Task: estimate the PBE0-D3(BJ) result for the gas-phase reaction ZnHF → ZnH + F.
Answer: initial-state Zn-F bond length for the ligand that is lost 1.737 Å, Σ(Wiberg-Mayer bond orders) to the leaving ligand 0.30, relaxed force constant of the bond that breaks 399 N/m, Σq_Bader over the atoms of the leaving ligand, reactant state -0.72 e and D_e to unrelaxed fragments 534 kJ mol⁻¹

Q: What does PBE0-D3(BJ) give for the gas-phase reaction ZnFCl → ZnCl + F?
A: The initial-state Zn-F bond length for the ligand that is lost is 1.726 Å, the Σ(Wiberg-Mayer bond orders) to the leaving ligand is 0.37, the relaxed force constant of the bond that breaks is 421 N/m, the Σq_Bader over the atoms of the leaving ligand, reactant state is -0.70 e and the D_e to unrelaxed fragments is 495 kJ mol⁻¹.

Task: estimate the PBE0-D3(BJ) result for the gas-phase reaction ZnF(OH) → Zn(OH) + F.
Answer: initial-state Zn-F bond length for the ligand that is lost 1.725 Å, Σ(Wiberg-Mayer bond orders) to the leaving ligand 0.38, relaxed force constant of the bond that breaks 419 N/m, Σq_Bader over the atoms of the leaving ligand, reactant state -0.70 e and D_e to unrelaxed fragments 505 kJ mol⁻¹